## orthorhombic CuPdSbS3 [P2_12_12_1], Gd dopant on a Pd site
HSE06 hybrid DFT results
remark: further charges may be stable; 4f levels left out
transition level above valence band (+1/0): 1.33 eV
transition level below conduction band (+1/0): 0.02 eV

## monoclinic InGaZnO4 [P2/m], Sn dopant on a Ga site paired with a N dopant on an O site, alloy with ordered site occupancy
PBE0 results
transition level above valence band (+1/0): 1.70 eV

## CuAlBr4 [P-42c], Br vacancy
r2SCAN+rVV10 with HSE06 band edges results
remark: further charges may be stable
transition level above valence band (+1/-1): 1.86 eV
transition level below conduction band (+1/-1): 2.12 eV

## Al2Mo3O12 [Pbcn], interstitial O
HSE06 hybrid DFT results
transition level above valence band (+1/0): 1.20 eV
transition level below conduction band (+1/0): 4.08 eV
transition level above valence band (0/-1): 3.47 eV
transition level below conduction band (0/-1): 1.82 eV
transition level above valence band (-1/-2): 3.63 eV
transition level below conduction band (-1/-2): 1.66 eV

## orthorhombic ordered BaSe0.8S0.2 [Immm], S self-interstitial
DD-RSH-CAM results
transition level above valence band (+2/0): 0.47 eV
transition level below conduction band (+2/0): 3.02 eV
transition level above valence band (0/-2): 3.02 eV
transition level below conduction band (0/-2): 0.47 eV

## monoclinic YWN3 [P2_1/m], H interstitial defect
HSE06 hybrid DFT results
transition level above valence band (+1/0): 2.36 eV
transition level below conduction band (+1/0): 0.03 eV

## monoclinic ordered ZnTe0.5Se0.5 [Cm], Te self-interstitial
r2SCAN+rVV10 with HSE06 band edges results
transition level above valence band (+2/+1): 0.36 eV
transition level below conduction band (+2/+1): 1.74 eV
transition level above valence band (+1/0): 0.41 eV
transition level below conduction band (+1/0): 1.69 eV

## Ca3AsCl3 [Pm-3m], C on As's site
DD-RSH-CAM results
transition level above valence band (+1/0): 0.99 eV
transition level below conduction band (+1/0): 2.67 eV
transition level above valence band (0/-1): 1.82 eV
transition level below conduction band (0/-1): 1.84 eV

## zinc blende AlAs, C dopant on an As site paired with a Be dopant on an Al site
HSE06 hybrid DFT results
transition level above valence band (-1/-2): 0.44 eV
transition level below conduction band (-1/-2): 1.65 eV

## orthorhombic ErCuS2 [Pnma], Er self-interstitial
r2SCAN with HSE06 band edges results
remark: 4f levels left out
transition level above valence band (+3/+2): 1.71 eV
transition level below conduction band (+3/+2): 0.95 eV
transition level above valence band (+2/+1): 2.08 eV
transition level below conduction band (+2/+1): 0.58 eV
transition level above valence band (+1/0): 2.50 eV
transition level below conduction band (+1/0): 0.16 eV

## monoclinic ordered Hf0.5Zr0.5O2 [Pc], Y dopant on a Zr site paired with a F dopant on an O site, alloy with ordered site occupancy
PBE0 results
transition level above valence band (+1/0): 0.85 eV

## wurtzite GaN, vacant N site paired with a Sn dopant on a Ga site
HSE06 hybrid DFT results
transition level above valence band (+2/+1): 2.50 eV
transition level below conduction band (+2/+1): 0.70 eV
transition level above valence band (+1/0): 2.56 eV
transition level below conduction band (+1/0): 0.64 eV

## monoclinic HfO2, vacant Hf site paired with a Si dopant on a Hf site
r2SCAN meta-GGA results
remark: Si_Hf–v_Hf(-4) may not be converged; Si_Hf–v_Hf can rearrange into a lower defect
transition level above valence band (-3/-4): 1.05 eV

## orthorhombic TlTaS3 [Pnma], vacant S site, Wyckoff position 4c at (0.25, 0.25, 0.79)
HSE06 hybrid DFT results
remark: further charges may be stable
transition level above valence band (+2/+1): 1.07 eV
transition level below conduction band (+2/+1): 0.02 eV
transition level above valence band (+1/0): 1.09 eV
transition level below conduction band (+1/0): 0.00 eV

## stannite Cu2HgGeS4 [I-42m], La on Hg's site
r2SCAN with HSE06 band edges results
transition level above valence band (+1/0): 1.08 eV
transition level below conduction band (+1/0): 0.01 eV

## CsNa8B21O36 [I-4], F on O's site, site 8g at 0.1 0.79 0.96
r2SCAN with HSE06 band edges results
transition level above valence band (+1/-1): 4.93 eV
transition level below conduction band (+1/-1): 1.62 eV